Computed values

Compound, Symmetry, Functional, Remark, Result
V3Fe3Si2, "R-3m, No. 166", r2SCAN, -, "maximum local magnetic moment 2.03 Bohr magnetons; magnetisation μ_0M 0.00 T; Fermi-level spin polarization magnitude 0.00 %; lowest energy among non-FM spin configurations, referenced to FM -17 meV per magnetic atom"
YBi22MoAs8Te24, "Cm, No. 8", r2SCAN+rVV10, the magnetic order is undecided, "maximum local magnetic moment 2.03 Bohr magnetons; magnetisation μ_0M 0.02 T; lowest energy among non-FM spin configurations, referenced to FM 1 meV per magnetic atom"
Sr4Sn2RuO10, "P2_1/c, No. 14", r2SCAN, the magnetic order is undecided, "maximum local magnetic moment 1.14 Bohr magnetons; magnetisation μ_0M 0.10 T; Fermi-level spin polarization magnitude 100 %; lowest energy among non-FM spin configurations, referenced to FM 0.0 meV per magnetic atom"
Sr2P, "R-3m, No. 166", r2SCAN, the magnetic order is undecided, maximum local magnetic moment 0.07 Bohr magnetons; magnetisation μ_0M 0.07 T; Fermi-level spin polarization magnitude 30 %
KBa14GdSc16O40, "Pm, No. 6", r2SCAN, the magnetic order is undecided, "maximum local magnetic moment 6.86 Bohr magnetons; magnetisation μ_0M 0.07 T; lowest energy among non-FM spin configurations, referenced to FM 0.0 meV per magnetic atom"
Cu5TaO6, "C2/m, No. 12", r2SCAN+U+rVV10, -, "maximum local magnetic moment 0.68 Bohr magnetons; magnetisation μ_0M 0.00 T; lowest energy among non-FM spin configurations, referenced to FM -5 meV per magnetic atom"
vanadium(IV) sulfide, "R3, No. 146", r2SCAN+rVV10, the magnetic order is undecided, "maximum local magnetic moment 1.00 Bohr magnetons; magnetisation μ_0M 0.05 T; Fermi-level spin polarization magnitude 77 %; lowest energy among non-FM spin configurations, referenced to FM -1 meV per magnetic atom"
Ba10La2Cu3O6N6, "C2/m, No. 12", r2SCAN, the magnetic order is undecided, maximum local magnetic moment 0.11 Bohr magnetons; magnetisation μ_0M 0.02 T; Fermi-level spin polarization magnitude 84 %
NiNb7S16, P2/m, r2SCAN+rVV10, the magnetic order is undecided, maximum local magnetic moment 0.38 Bohr magnetons; magnetisation μ_0M 0.00 T
Ni-diopside (CaNiSi2O6), -, r2SCAN+U, -, "maximum local magnetic moment 1.73 Bohr magnetons; magnetisation μ_0M 0.00 T; lowest energy among non-FM spin configurations, referenced to FM -2 meV per magnetic atom"
Ti25Mo5N29, "P4/m, No. 83", r2SCAN, -, "maximum local magnetic moment 0.60 Bohr magnetons; magnetisation μ_0M 0.00 T; Fermi-level spin polarization magnitude 0.00 %; lowest energy among non-FM spin configurations, referenced to FM -28 meV per magnetic atom"
Mg2Cr8Ir4Pd9Ag, "Pm, No. 6", r2SCAN, -, "maximum local magnetic moment 3.12 Bohr magnetons; magnetisation μ_0M 0.00 T; Fermi-level spin polarization magnitude 0.00 %; lowest energy among non-FM spin configurations, referenced to FM -264 meV per magnetic atom"
LaNiO3, "R-3, No. 148", r2SCAN, -, "maximum local magnetic moment 1.42 Bohr magnetons; magnetisation μ_0M 0.00 T; lowest energy among non-FM spin configurations, referenced to FM -13 meV per magnetic atom"
FeRhPt4, "P2/m, No. 10", r2SCAN, -, "maximum local magnetic moment 3.46 Bohr magnetons; magnetisation μ_0M 0.00 T; Fermi-level spin polarization magnitude 0.00 %; lowest energy among non-FM spin configurations, referenced to FM -40 meV per magnetic atom"
Sm5NiBi2, "Pbam, No. 55", r2SCAN, 4f moments left out; the magnetic order is undecided, maximum local magnetic moment 0.22 Bohr magnetons; magnetisation μ_0M 0.00 T; Fermi-level spin polarization magnitude 0.00 %
La3Co4Si2B2Br, "Amm2, No. 38", r2SCAN, the magnetic order is undecided, "maximum local magnetic moment 0.07 Bohr magnetons; magnetisation μ_0M 0.00 T; Fermi-level spin polarization magnitude 0.00 %; lowest energy among non-FM spin configurations, referenced to FM 0.0 meV per magnetic atom"